We ran r²SCAN on the substitutional Mn-Ti pair (both on Cu sites) in Cu (copper) [#225] (108-site supercell, 3.56 Å apart, on lattice sites 3.57 Å apart, sharing 4 host neighbours) and found that its change in the relaxation volume on pairing is 0.0 Å³, its largest displacement of a host atom is 0.06 Å, its Bader charge of Mn is 0.73 e, its shortest Mn-Cu distance is 2.56 Å, its displacement of Mn off the lattice site is 0.00 Å and its Bader charge of Ti is 1.39 e.
When the Cl_Mo + H_i defect complex in Mo (molybdenum) [#229] (108-site supercell, 3.29 Å apart, sharing 1 host neighbour, H beside 4 Mo) is calculated with r²SCAN, the change in the relaxation volume on pairing is -0.2 Å³, the largest displacement of a host atom is 0.12 Å, the Bader charge of Cl is -0.79 e, the shortest Cl-Mo distance is 2.52 Å, the displacement of Cl off the lattice site is 0.36 Å and the Bader charge of H is -0.52 e.